Zr(0001) on an YF₃(111) substrate
functional: r2SCAN+rVV10
interlayer distance at the interface: 1.44 angstrom

Mo(110) on a BaO-terminated BaTiO₃(001) substrate
functional: r2SCAN+rVV10
remark: the interface didn't stay intact
interlayer distance at the interface: 2.41 angstrom

Zn(0001) on a polar orthorhombic hafnia-type HfO₂(110) substrate
functional: r2SCAN+rVV10
interlayer distance at the interface: 2.33 angstrom

Pd(111) on HfSiO4(100) (zircon structure)
functional: r2SCAN+rVV10
interlayer distance at the interface: 1.94 angstrom

K(110) on a baddeleyite-type ZrO₂(1̄11) substrate
functional: r2SCAN+rVV10
interlayer distance at the interface: 1.86 angstrom

Cu₃Au(111) on a Si₂N₂O(010) substrate
functional: r2SCAN+rVV10
interlayer distance at the interface: 1.88 angstrom

Tl(0001) on a TiO2-terminated SrTiO₃(001) substrate
functional: r2SCAN+rVV10
interlayer distance at the interface: 2.71 angstrom

Sn(100) on a Hf-terminated SrHfO₃(101) substrate
functional: r2SCAN+rVV10
interlayer distance at the interface: 2.58 angstrom

NiAl(110) on a Mo₂C(101) substrate
functional: r2SCAN+rVV10
interlayer distance at the interface: 1.90 angstrom

Rh(001) on a Pb-terminated PbTiO₃(100) substrate
functional: r2SCAN+rVV10
interlayer distance at the interface: 2.23 angstrom

Cu(111) on LaAlO3(10−10) (rhombohedral perovskite structure)
functional: r2SCAN+rVV10
interlayer distance at the interface: 1.69 angstrom

Au(001) on a ZrSiO₄(101) substrate
functional: r2SCAN+rVV10
interlayer distance at the interface: 2.47 angstrom

Mo(110) on a corundum-type Al₂O₃(011̄2) substrate
functional: r2SCAN+rVV10
interlayer distance at the interface: 2.04 angstrom

Rh(111) on a MoB(110) substrate
functional: r2SCAN+rVV10
interlayer distance at the interface: 1.67 angstrom

Ca(001) on a HfSi(210) substrate
functional: r2SCAN+rVV10
interlayer distance at the interface: 2.31 angstrom

Mg(0001) on a LiYF₄(112) substrate
functional: r2SCAN+rVV10
interlayer distance at the interface: 1.92 angstrom

Al(001) on SrF2(111) (fluorite structure)
functional: r2SCAN+rVV10
interlayer distance at the interface: 2.18 angstrom

Cu(111) on a ThO₂(110) substrate
functional: r2SCAN+rVV10
interlayer distance at the interface: 2.41 angstrom

V(110) on a corundum-type Al₂O₃(011̄2) substrate
functional: r2SCAN+rVV10
interlayer distance at the interface: 1.85 angstrom

Pd(001) on an YAlO₃(001) substrate
functional: r2SCAN+rVV10
interlayer distance at the interface: 1.85 angstrom

Pd(111) on a C54-type TiSi₂(001) substrate
functional: r2SCAN+rVV10
interlayer distance at the interface: 2.10 angstrom

Mg(0001) on a KMgF₃(110) substrate
functional: r2SCAN+rVV10
interlayer distance at the interface: 2.17 angstrom

Pd(111) on an InTaO₄(010) substrate
functional: r2SCAN+rVV10
interlayer distance at the interface: 2.05 angstrom

Ni(001) on GeO2(101) (rutile structure)
functional: r2SCAN+rVV10
interlayer distance at the interface: 1.32 angstrom